Simulation summary

| crystal | case | method | remark | ΔE vs. polar Pca21 film [meV per formula unit] |
|---|---|---|---|---|
| Hf0.5Zr0.5O2 in the tetragonal P42/nmc structure with Y replacing 12.5% of the cations, charge-balanced by vacancies on 3.12% of the O sites | epitaxial constraint: polar phase (001), biaxial strain -2%, orientation of lowest energy for this phase, 1 SQS, Hf14Zr14Y4O62 | PBEsol | the same calculation in r2SCAN+rVV10 missed its lab check | -25.4 |
| non-polar orthorhombic (Pbcn) Hf0.5Zr0.5O2 with Al on 6.25% of the cation sites and Ta on 6.25% of the cation sites | clamped to the polar phase's (001) plane at 0% biaxial strain, in its own lowest orientation, one quasi-random Hf14Zr14Al2Ta2O64 cell | r²SCAN | not checked against measurements | 40.6 |
| Hf0.5Zr0.5O2 in the tetragonal P42/nmc structure with Ba replacing 3.12% of the cations, charge-balanced by vacancies on 1.56% of the O sites | epitaxial constraint: polar phase (111), biaxial strain +3%, orientation of lowest energy for this phase, 1 SQS, Zr16Hf15BaO63 | r2SCAN+rVV10 | this method missed its lab check; the tetragonal cell is distorted, and is tetragonal only on average | 27.2 |
| ZrO2:Sr (Pca2₁, 6.25% cation-site substitution, 3.12% of O sites vacant for charge balance) | epitaxial constraint: polar phase (001), biaxial strain -2%, orientation of lowest energy for this phase, 1 SQS, Zr30Sr2O62 | PBEsol | not checked against measurements | -22.8 |
| Sc-doped Pbcn HfO2 (6.25 cat.% Sc) with compensating O vacancies on 1.56% of O sites | epitaxial constraint: polar phase (001), biaxial strain -2%, orientation of lowest energy for this phase, 1 SQS, Hf30Sc2O63 | r2SCAN+rVV10 | not checked against measurements | 50.2 |
| monoclinic (P21/c) Hf0.5Zr0.5O2 with Zn on 3.12% of the cation sites and compensating vacancies on 1.56% of the O sites | clamped to the polar phase's (111) plane at 0% biaxial strain, in its own lowest orientation, one quasi-random Zr16Hf15ZnO63 cell | HSE06 on r2SCAN+rVV10 geometries | not checked against measurements; the monoclinic phase is strongly distorted | 14.0 |
| tetragonal (P42/nmc) HfO2 with Sc on 12.5% of the cation sites and compensating vacancies on 3.12% of the O sites | clamped to the polar phase's (111) plane at -2% biaxial strain, in its own lowest orientation, one quasi-random Hf28Sc4O62 cell | HSE06 on r2SCAN+rVV10 geometries | the same calculation in r2SCAN+rVV10 missed its lab check; the tetragonal cell is distorted, and is tetragonal only on average | -11.8 |
| Zn-substituted m-phase ZrO2 (P21/c) with a Zn cation fraction of 3.12% and a compensating O-vacancy fraction of 1.56% | epitaxial constraint: polar phase (001), biaxial strain 0%, orientation of lowest energy for this phase, 1 SQS, Zr31ZnO63 | HSE06 on r2SCAN+rVV10 geometries | not checked against measurements | -52.7 |